formula	symmetry	case	theory	remark	result
tetragonal TiSrO3	No. 140	Pt dopant on a Ti site, charge -1, spin 1/2, about C1 symmetry, nucleus: O with 1 Ti at 1.88 Å, 1 Pt at 2.01 Å and 3 Sr at 2.63 to 2.90 Å, 2.01 Å from the atom with the most spin, mean of 2 alike	PBEsol on HSE06 geometries	some of the distortion may be the host's own	isotropic hyperfine interaction with the oxygen-17 nucleus -12.6 MHz; axial component of the ¹⁷O hyperfine tensor, (A∥ − A_iso)/2 -2.32 MHz; ¹⁷O nuclear quadrupole coupling e²Qq/h -5.29 MHz; net spin within the atom's Voronoi cell 0.014 electrons
Ru replacing Al at the coincidence interface of RuAl(110) with O-terminated α-quartz SiO2(0001)	-	interface supercell with 10:6 surface cells, twist 0°, SiO2 strain components 1.1% and -1%, 1 antisite atom per 1.26 nm²	RPBE	not checked against measurements; an idealized interface, with no sites tried inside the SiO2; the partner has distorted; the host has moments that may be an artifact; the interface was relaxed in a higher electronic state	solute binding energy at the most stable site relative to a substitutional site in bulk RuAl, negative if bound -0.10 eV
B diffusion along the coincidence interface of Ru(0001) with Si-terminated 3C-SiC(111)	-	4:3 supercell match, relative rotation 30°, with the strain (1.4% and 1.4%) applied to SiC	PBEsol	the same calculation in r2SCAN missed its lab check; an idealized interface	total activation energy for diffusion along [2-1-10] 2.31 eV; total activation energy for diffusion along [01-10] 2.31 eV; activation energy difference relative to bulk diffusion, along the easiest direction 0.50 eV; activation enthalpy of s·δ·Dgb relative to volume diffusion, lowest-energy direction -1.06 eV
elementary step AlCl3I* → AlCl3* + I* on the Al/Cu-terminated θ-CuAl2(101) surface	-	-	optB88-vdW//rev-vdW-DF2	the same calculation in rev-vdW-DF2 missed its lab check	activation barrier relative to the adsorbed reactant 0.00 eV
beta-Si3N4	P63/m	Al on Si's site next to Mg on Si's site, charge 0, spin 1/2, about C1 symmetry, nucleus: Mg with 4 N at 1.91 to 2.05 Å, part of the defect, 2.05 Å from the atom with the most spin	HSE06	the isotropic part lacks core polarization	²⁵Mg principal hyperfine coupling constant of smallest magnitude 2.33 MHz; intermediate-magnitude principal value of the ²⁵Mg hyperfine tensor 2.97 MHz; principal value of A(²⁵Mg) with the greatest magnitude 3.07 MHz
clean β-Mo2N(001) slab	-	ordered monolayer of the amine C4H11N (R-NH2 → RNH2*, R = butyl), 3.69 molecules/nm², 2 per cell	rev-vdW-DF2	this kind of calculation missed its lab check; r2SCAN+rVV10's magnetism here may be an artefact; such tilts were far too large	average tail tilt angle from the surface normal 41.5 deg
clean (110) GaP	-	reaction InCH3(g) → InCH3* (adsorption of a growth species), cell area 1.25 nm²	RPBE//r2SCAN+rVV10	not checked against measurements	ΔE_ads, negative for binding -1.21 eV
bare monoclinic HfO2(001)	-	C atom (bonded to H, 2 C and Ru, and to Hf of the surface; one of 2 alike) of intact adsorbed RuCp2, coverage 0.95 per nm²	HSE06 ΔSCF on r2SCAN+rVV10 geometries	not checked against measurements; the surface is metastable, as it has a lower form; a bond of the surface opens	core-level C 1s binding-energy shift (relative to C bonded to H, 2 C and Ru in gaseous RuCp2) 0.66 eV
(010)-oriented 180° domain boundary in polar orthorhombic Hf0.875Zr0.125O2, space group Pca2_1	-	tetragonal mode changing sign across the wall, no offset between polar layers, locally Pbca, one random occupation of a 168-site cell	PBEsol on r2SCAN+rVV10 geometries	not checked against measurements	domain wall formation energy per unit area -31 mJ/m²; mean domain wall migration barrier (flat wall, one step, oxygen staying in its cation tetrahedron) 577 mJ/m²
BN	F-43m	B on N's site, net spin 0 μB at charge +4 and 1 μB at charge +3	DD-r2SCAN	one charge is never the lowest (negative U); an unsure charge correction; such values missed their lab check	emission FWHM at 0 K for electron capture in charge state +4 0.64 eV
rhombohedral ordered PbZr0.5Ti0.5O3	No. 160	Ir dopant on a Ti site, best-case growth conditions for incorporation, μ_Ir = 0 eV and μ_Ti = -7.22 eV with the elemental standard states as zero	r2SCAN with HSE06 band edges	not checked against measurements	defect formation energy at the valence band maximum (q = +3) -2.02 eV; defect formation energy at the valence band maximum (q = +2) -1.74 eV; defect formation energy at the valence band maximum (q = +1) -0.59 eV; defect formation energy at the valence band maximum (q = 0) 0.89 eV; defect formation energy at the valence band maximum (q = -1) 2.70 eV; defect formation energy at the valence band maximum (q = -3) 9.84 eV
free-standing (101) slab of tetragonal (P42/nmc) Hf0.5Zr0.5O2 with 3 cation layers	-	indexed with a = 3.6 Å, b = 3.6 Å, c = 5.2 Å, Hf and Zr on alternating planes, each surface with 4 × (2 F in place of one O) per 45 Å²	r2SCAN+rVV10	not checked against measurements; it may have no barrier to the lower form; only metastable	cation interlayer relaxation Δd_1,2 vs. bulk (counted from the higher-E_vac surface) 0.9 %; cation interlayer relaxation Δd_2,3 vs. bulk (counted from the higher-E_vac surface) 0.8 %
orthorhombic (Pca2_1) Hf0.5Zr0.5O2(001) ferroelectric capacitor with Mo-terminated MoN(0001) electrodes at zero bias	-	8 cation layers thick, ordered alloy, NiAs-type MoN strained to match the film, abrupt interfaces, single domain, polarization relative to cubic fluorite	LDA on r2SCAN+rVV10 geometries	not checked against measurements; the electrode is strained by up to 8.1%	electric field in the film perpendicular to the interfaces (positive in the polarisation direction) 5.2 MV/cm
aqueous-phase OH⁻ attack cleaving the B–O linkage of a B(OH)2-OSi(OH)3 cluster representing borosilicate glass	-	no further explicit waters, etchant at 1 mol/L, associative path	B3LYP-D4/C-PCM	this method missed its lab check; with so few waters the barrier may be far off	increase in Gibbs energy at 25 °C across the pair of points setting the barrier in ωB97M-V 48.5 kJ/mol
transition state in the aqueous cleavage of the Si-Ge bond of Si(GeH3)3-GeH3 (a cluster model of SiGe) by HF with H3O⁺	-	3 further explicit waters, etchant at 1 mol/L, its parts already together, direct path with no adduct; at this point: Si-F forms, Si-Ge breaks and 3 H transfers	B3LYP-D4/C-PCM	-	Si–Ge_LG distance (LG: leaving group) 3.434 Å; magnitude of the imaginary frequency ν‡ 42 cm^-1; d(Si–F) of the forming bond 1.701 Å; angle θ between the incipient bond and the bond to the leaving group (LG) 178 deg
perovskite BaZrO3 with 2 Al substituting for Zr and 1 O vacancy per 8 formula units	-	lowest-energy configuration found, zero stress, Amm2, pseudocubic axes a ≤ b ≤ c, single domain at 0 K, clamped strain	r2SCAN+rVV10 with PBEsol's Born charges and ε∞	this method missed its lab check; its symmetry isn't settled	mean static relative permittivity 38.5; εa(0) 36.0; static dielectric constant along b 36.0; zero-frequency relative permittivity for E ∥ c 43.7
Si2Cl6 on Mo3Si(110) with Si termination and an F precoverage of 14.8 per nm²	-	supercell area of 1.35 nm²	optB88-vdW//rev-vdW-DF2	the same calculation in rev-vdW-DF2 missed its lab check on clean surfaces; the surface itself rearranges; the layer rearranges into a lower form than its reference; may include a further rebuilding of the surface; it binds differently on the clean surface	change in adsorption energy relative to the clean surface (positive = weaker binding) 0.12 eV
nitrogen substituting for oxygen near the interface of amorphous Al2O3 on amorphous InGaZn4O7	-	z = 0.0 Å into a-Al2O3 (z = 0 at interface 1), bonding neighbors: 2 Al, 2 Zn	HSE06	one site in one model	net spin magnetic moment in charge state 0 1 μB; d_min of the N atom (bond to Al, q = 0) 1.920 Å; IAO charge of the N atom, charge state 0 -1.06 e; maximum Hirshfeld spin moment on a single atom (N), charge state 0 0.69 μB
amorphous In-Ga-Zn oxide (In:Ga:Zn = 1:3:2)	-	Ga atom (bonded to 5 O; 2.51 Å from the defect) at interstitial H (charge +1; as a hydroxyl; nearest metals Ga at 2.5 Å, Ga at 2.5 Å, Ga at 3.3 Å, Zn at 3.4 Å and Ga at 3.5 Å)	LAK on r2SCAN geometries	such values missed their lab check; a learned potential made the glass; the sign means little, as η is near 1	⁷¹Ga NMR quadrupolar coupling parameter C_Q 7.6 MHz
zincite (ZnO)	-	O-site vacancy next to a Ga dopant on a Zn site, total magnetic moment 0 μB for q = +3 and 1 μB for q = +2, metastable configuration at q = +2	r2SCAN	one charge is never the lowest (negative U); the pair isn't bound at some charges; from an extrapolated curve; such barriers missed their lab check, and real ones can be far lower	classical electron capture barrier at charge +3 from the configuration coordinate diagram 0.04 eV; ΔEb for e⁻ capture (Marcus), initial charge state +3 0.07 eV; hole capture barrier from Marcus theory (initial charge state +2) 0.00 eV
loss of one F atom from adsorbed Hf(NH2)F2 to the Hf/N-terminated HfN(100) surface, leaving Hf(NH2)F* and F*	-	-	rev-vdW-DF2	-	Hf-F separation at the saddle point for the dissociating bond 3.52 Å; rigid-slab imaginary frequency at the first-order saddle point, given as a positive number 79 cm^-1; q_Bader(ads) at the TS -1.01 e; ZPVE correction to the forward barrier height -0.02 eV
rhombohedral YOF	No. 166	Rh dopant on an Y site, best-case growth conditions for incorporation, μ_Rh = 0 eV and μ_Y = -7.6 eV with the elemental standard states as zero	r2SCAN with HSE06 band edges	not checked against measurements	defect formation energy at the valence band maximum (q = -3) 15.09 eV; energy of defect formation with the Fermi level at the gap centre 2.28 eV
bilayer of MoSiGeN4 (N-Ge-N-Mo-N-Si-N from the bottom) on WSi2N4 midway between AbBcBbA BcCaCcB and AbBcBbA CaAbAaC stacking	-	stacking listed bottom to top, anions in uppercase, layers strained to a common in-plane lattice constant	LDA	not checked against measurements	energy vs. the AbBcBbA BcCaCcB stacking 13.61 meV per unit cell; van der Waals gap (distance between facing atomic planes) 3.037 Å; ΔV (top vacuum − bottom vacuum) 564.7 mV
glassy Ta2O5	-	reaction Ta-O + HBr → Ta-Br + H-O of one molecule with one Ta-O bond, one bond chosen as representative, 1.93 Å long, coordination 5 O at the attacked Ta and 2 Ta at the leaving O, angle at that O 135°	PBE0-D3(BJ) on r2SCAN+rVV10 geometries	a learned potential made the glass	computed Eg (Γ point, unreacted cell without the molecule) 5.48 eV; computed Γ–Γ gap of the periodic cell at the reactant-complex geometry 5.33 eV